{"compound": "reduced-density amorphous InGaZnO4 (ρ = 4.75 g cm⁻³)", "system": "O atom (bonded to 4 Zn; 2.64 Å from the defect) at an O vacancy holding one H (charge -1; as H on metal; the missing O was bonded to 2 In and 1 Zn; nearest metals In at 2.1 Å, In at 2.1 Å, Zn at 2.2 Å, Zn at 2.7 Å and Zn at 3.6 Å)", "method": "HSE06 on r2SCAN geometries", "remark": "such values missed their lab check; a learned potential made the glass; metals trap two of the electrons, and in HSE06 such forms are almost never as stable as charge +1", "¹⁷O quadrupole coupling C_Q (eQV_zz/h) [MHz]": -3.01}
{"compound": "CF2 adsorbed on dehydrated a-SiO2 with strained, exposed Si sites and a free OH density of 1.4 nm⁻²", "system": "coverage 0.69 per nm², reacted: its C on 1 O and 1 Si, inserted into a surface bond, and in the surface 1 Si-O bond opened", "method": "r2SCAN+rVV10", "remark": "this method missed its lab check; one small patch, and a learned potential made the glass; the surface is metastable, as it has a lower form; other products may be lower", "adsorption energy of the reacted state relative to the gas-phase molecule (negative if exothermic) [eV]": -2.82}
{"compound": "monoclinic HfO2", "space_group": "P21/c", "system": "interstitial Fe, charge 0, spin 1, about C1 symmetry, nucleus: O with 1 Fe at 2.02 Å and 3 Hf at 2.11 to 2.17 Å, 2.02 Å from the atom with the most spin", "method": "r2SCAN on HSE06 geometries", "remark": "in a test radical the isotropic part was over 25% off the all-electron value", "isotropic ¹⁷O hyperfine constant A_iso [MHz]": -11.4, "¹⁷O anisotropic hfi parameter (A∥ − a)/2 [MHz]": -3.46}
{"compound": "clean Ru(0001) surface", "system": "C atom (bonded to 2 F, and to 2 Ru of the surface) of intact adsorbed CF2, at a coverage of 0.99/nm²", "method": "r2SCAN ΔSCF on r2SCAN+rVV10 geometries", "remark": "not checked against measurements", "XPS chemical shift of C 1s vs. C bonded to 2 F in CF2(g) (adsorbate-free surface work function added) [eV]": -6.64, "carbon 1s chemical shift (initial-state part, relative to carbon bonded to 2 F in CF2 vapour, after adding the work function of the surface without adsorbates) [eV]": -0.75, "core-hole screening part of ΔEB(C 1s) relative to C coordinated by 2 F in CF2(g), with the adsorbate-free work function Φ added [eV]": -5.89}
{"compound": "otherwise H-passivated Si(001)-2×1 surface", "system": "reaction GeH2* → Ge* + H2(g) (elimination from an adsorbed fragment; the group's H leaves with one of its own H atoms) bridging the two atoms of one dimer (Si and Si), lateral cell area of 2.36 nm²", "method": "RPBE//r2SCAN+rVV10", "remark": "not checked against measurements", "ΔE_rxn (separated products) [eV]": 0.59}